{"compound": "(211) PtBe2B2 surface", "space_group": "Aea2", "method": "r²SCAN", "remark": "may be polar", "surface energy γ [J m⁻²]": 1.80}
{"compound": "SmBe2ScS5", "space_group": "Cmc2_1", "method": "r2SCAN+rVV10", "remark": "4f moments left out", "net spin moment [μB/atom]": 0.00}
{"compound": "GaHfHO3", "space_group": "Pbca", "method": "r²SCAN", "volumetric mass density [g/cm³]": 6.52, "cohesion energy [eV atom⁻¹]": 5.79}
{"compound": "PtSeO5", "space_group": "P3", "method": "r2SCAN+rVV10", "atomic volume [Å3/atom]": 13.3}
{"compound": "BaYO(BO3)", "space_group": "P-6m2", "method": "r²SCAN", "atomic volume [Å3/atom]": 14.3}
{"compound": "ScCoNi3As4", "space_group": "P2_1/m", "method": "r2SCAN+rVV10", "formation energy per atom [eV atom⁻¹]": -0.47}
{"compound": "Cu3WO6", "space_group": "R-3", "method": "r2SCAN+U", "calculated smallest direct gap [eV]": 0.98}
{"compound": "Fe3InN", "space_group": "Pm-3m", "method": "r²SCAN", "net spin moment [μB/atom]": 0.00}